First-principles data

compound; case; functional; remark; result
polar orthorhombic (Pca21) Hf0.5Zr0.5O2 with La on 12.5% of the cation sites and compensating vacancies on 3.12% of the O sites; (111) film at +2% biaxial strain, one quasi-random Hf14Zr14La4O62 cell, single domain, axis 1 the long one and 3 along the polarization as counted from fluorite; LDA; "not checked against measurements; the polar phase is strongly distorted"; "piezoelectric constant e33 -0.37 C/m²; piezoelectric constant e31 -1.07 C/m²; piezoelectric constant e32 -1.17 C/m²; piezoelectric constant e15 -0.07 C/m²; piezoelectric constant e24 0.77 C/m²"
wurtzite AlN co-doped with Mg (16.7% of cation sites) and Ta (8.33% of cation sites); (0001) film at +1% biaxial strain, one quasi-random Al36Mg8Ta4N48 cell, single domain; LDA; not checked against measurements; "piezoelectric constant e33 2.30 C/m²; piezoelectric constant e31 -0.59 C/m²; piezoelectric constant e15 -0.25 C/m²; piezoelectric constant e31,f of a clamped film -1.72 C/m²"
Al₀.₇₅Sc₀.₂₅N (wurtzite), Hf content 18.8% of cation sites, compensating cation vacancies 6.25% of cation sites; stress-free, one quasi-random Al24Sc12Hf9N48 cell, single domain; r²SCAN+rVV10; not checked against measurements; "piezoelectric constant e33 4.30 C/m²; piezoelectric constant e31 -0.76 C/m²; piezoelectric constant e15 -0.03 C/m²; piezoelectric constant e31,f of a clamped film -4.44 C/m²"
wurtzite ZnO co-doped with Li (16.7% of cation sites) and Al (16.7% of cation sites); stress-free, one quasi-random Zn32Li8Al8O48 cell, single domain; r²SCAN+rVV10; not checked against measurements; "piezoelectric constant e33 1.32 C/m²; piezoelectric constant e31 -0.56 C/m²; piezoelectric constant e15 -0.50 C/m²; piezoelectric constant e31,f of a clamped film -1.21 C/m²"
Hf₀.₅Zr₀.₅O₂ in the polar orthorhombic Pca2_1 structure with La replacing 3.12% and Sc replacing 3.12% of the cations, charge-balanced by vacancies on 1.56% of the O sites; stress-free, one quasi-random Hf15Zr15LaScO63 cell, single domain, axis 1 the long one and 3 along the polarization as counted from fluorite; LDA; not checked against measurements; "piezoelectric constant e33 -1.63 C/m²; piezoelectric constant e31 -1.07 C/m²; piezoelectric constant e32 -1.64 C/m²; piezoelectric constant e15 -0.14 C/m²; piezoelectric constant e24 0.68 C/m²"
polar Pca2₁ phase of HfO₂ with 3.12 cat.% Sr and compensating vacancies on 1.56% of O sites; (111) film at -1% biaxial strain, one quasi-random Hf31SrO63 cell, single domain, axis 1 the long one and 3 along the polarization as counted from fluorite; r2SCAN; not checked against measurements; "piezoelectric constant e33 -1.39 C/m²; piezoelectric constant e31 -1.49 C/m²; piezoelectric constant e32 -1.56 C/m²; piezoelectric constant e15 -0.23 C/m²; piezoelectric constant e24 0.57 C/m²"
polar Pca2₁ phase of Hf₀.₅Zr₀.₅O₂ with 6.25 cat.% La and compensating vacancies on 1.56% of O sites; (001) film at -3% biaxial strain, one quasi-random Hf15Zr15La2O63 cell, single domain, axis 1 the long one and 3 along the polarization as counted from fluorite; r2SCAN; "not checked against measurements; functionals disagree widely"; piezoelectric constant e33 -0.22 C/m²
wz-Al₀.₇₅Sc₀.₂₅N with a cation-site B concentration of 8.33%; (0001) film at +1% biaxial strain, one quasi-random Al32Sc12B4N48 cell, single domain; r²SCAN+rVV10; not checked against measurements; "piezoelectric constant e33 2.55 C/m²; piezoelectric constant e31 -0.56 C/m²; piezoelectric constant e15 -0.18 C/m²; piezoelectric constant e31,f of a clamped film -1.96 C/m²"
wz-AlN with a cation-site Lu concentration of 16.7%; (0001) film at -3% biaxial strain, one quasi-random Al40Lu8N48 cell, single domain; r2SCAN; not checked against measurements; "piezoelectric constant e33 1.08 C/m²; piezoelectric constant e31 -0.75 C/m²; piezoelectric constant e15 -0.54 C/m²; piezoelectric constant e31,f of a clamped film -1.13 C/m²"
polar orthorhombic (Pca21) ZrO2 with Ca on 3.12% of the cation sites and compensating vacancies on 1.56% of the O sites; (111) film at -2% biaxial strain, one quasi-random Zr31CaO63 cell, single domain, axis 1 the long one and 3 along the polarization as counted from fluorite; r²SCAN+rVV10; not checked against measurements; "piezoelectric constant e33 -2.13 C/m²; piezoelectric constant e31 -1.00 C/m²; piezoelectric constant e32 -2.11 C/m²; piezoelectric constant e15 -0.12 C/m²; piezoelectric constant e24 0.70 C/m²"
polar Pca2₁ phase of HfO₂ with 6.25 cat.% Er and compensating vacancies on 1.56% of O sites; (001) film at +2% biaxial strain, one quasi-random Hf30Er2O63 cell, single domain, axis 1 the long one and 3 along the polarization as counted from fluorite; LDA; not checked against measurements; "piezoelectric constant e33 -1.91 C/m²; piezoelectric constant e31 -2.00 C/m²; piezoelectric constant e32 -1.50 C/m²; piezoelectric constant e15 -0.39 C/m²; piezoelectric constant e24 0.52 C/m²"
wurtzite GaN with Fe on 8.33% of the cation sites; stress-free, one quasi-random Ga44Fe4N48 cell, single domain; HSE06; not checked against measurements; "piezoelectric constant e33 0.76 C/m²; piezoelectric constant e31 -0.40 C/m²; piezoelectric constant e15 -0.27 C/m²; piezoelectric constant e31,f of a clamped film -0.60 C/m²"